Computed values

formula  system  functional  remark  result
amorphous SiO<sub>2</sub> with an OH coverage of 4.1 nm⁻²  etch step (*O)3SiF + HF(g) + H2O(g) → (*O)2SiF2 + *OH + H2O(g) (HF breaking the Si-O back bond, with H2O as the proton's relay), at a site where one Si atom starts bonded to F at 1.58, O at 1.60, O at 1.61, O at 1.63 Å, 1.45 nm² cell  transition-state theory on ωB97M-V//r2SCAN+rVV10 with a CCSD(T) cluster correction  r2SCAN+rVV10 missed its lab check on barriers; one patch of a glass that a learned potential made; one site of one small amorphous model; the reference surface relaxed to a lower form; the surface is metastable, as it has a lower form  log10 k<sub>ads</sub>→TS (s⁻¹) at 25 °C, adsorbed state as reactant -5.6; log10 k<sub>ads</sub>→TS (s⁻¹) at 250 °C, adsorbed state as reactant 1.5; log10 k<sub>ads</sub>→TS (s⁻¹) at 600 °C, adsorbed state as reactant 5.3
(001)-(2×1) surface of Si<sub>0.5</sub>Ge<sub>0.5</sub> strained to silicon (−2.0%), hydrogen-terminated away from the reaction site  reaction SiH2Cl2(g) → SiH2Cl* + Cl* (dissociative adsorption; SiH2Cl goes to the Ge atom and Cl to the Si atom) at the two atoms of one dimer (bare Si and bare Ge), 2.36 nm² cell  transition-state theory on HSE06-D3(BJ)//r2SCAN+rVV10 with a ωB97M-V cluster correction  r2SCAN+rVV10 missed its lab check on barriers; a barrierless path may exist; one random arrangement of the alloy  log10 k<sub>ads</sub>→TS (k in s⁻¹) at 800 °C 10.4; log10 k<sub>ads</sub>→TS (k in s⁻¹) at 1000 °C 10.6
H-terminated Si(001)-(2×1) except at the reaction site  reaction SnH3* → SnH* + H2(g) (elimination from an adsorbed fragment; the group's H leaves with one of its own H atoms) at the two atoms of one dimer (Si-SnH3 and Si-H), 2.36 nm² cell  transition-state theory on r2SCAN+rVV10  not checked against measurements; a higher saddle may lie on the way; a lower path may exist; the surface rearranged as it relaxed  lg(k/s⁻¹) at 400 °C 3.3; lg(k/s⁻¹) at 600 °C 5.5; lg(k/s⁻¹) at 800 °C 6.9; lg(k/s⁻¹) at 1000 °C 7.8
NH<sub>2</sub>/NH-terminated β-Si<sub>3</sub>N<sub>4</sub>(0001) (6.0 NH<sub>2</sub> nm⁻², 6.0 NH nm⁻²)  reaction N-Si(SiCl3)Cl2* + NH3 → N-Si(SiCl3)Cl(NH2)* + HCl (co-reactant's ligand exchange; following N-H* + Si2Cl6 → N-Si(SiCl3)Cl2* + HCl; the grafted Si is bonded to one NH of the surface; SiCl3 = trichlorosilyl), 1.50 nm² cell  transition-state theory on ωB97M-V//r2SCAN+rVV10 with a CCSD(T) cluster correction  r2SCAN+rVV10 missed its lab check on barriers; the products lie above the transition state; the saddle may be that of another motion  log10 k<sub>ads</sub>→TS (k in s⁻¹) at 300 °C 9.5; log10 k<sub>ads</sub>→TS (k in s⁻¹) at 400 °C 10.2
4H-polytype SiC, (000-1) surface with bilayer steps, remaining dangling bonds terminated by H  reaction CH3* + H* → CH2* + H2(g) (elimination from an adsorbed fragment; the group's H leaves with the other site's H, and its C atom bonds to that site) at two neighbouring atoms of a step's edge (Si-CH3 and Si-H), 2.62 nm² cell  transition-state theory on rev-vdW-DF2//r2SCAN+rVV10  not checked against measurements  lg(k/s⁻¹) at 1100 °C 0.6; lg(k/s⁻¹) at 1350 °C 2.7; lg(k/s⁻¹) at 1600 °C 4.2